Computed values

r2SCAN+rVV10 run on amorphous Al2O3 with 7.2 F per nm², reaction Ru(dmbd)(CO)3 → Ru(dmbd)(CO)2* + CO (Ru(dmbd)(CO)3 = tricarbonyl(2,3-dimethylbutadiene)ruthenium), 1.11 nm² cell (remark: one patch of a glass that a learned potential made; the slab has a lower form) finished: d_TS(Ru–F) of the bond formed in the reaction = 2.53 Å, d_TS(Ru–C) of the bond cleaved in the reaction = 2.88 Å, lower bound on the magnitude of the imaginary vibrational frequency at the transition state = 65 cm⁻¹, zero-point vibrational energy (ZPVE) correction to the transition-state energy vs separated reactants = -0.02 eV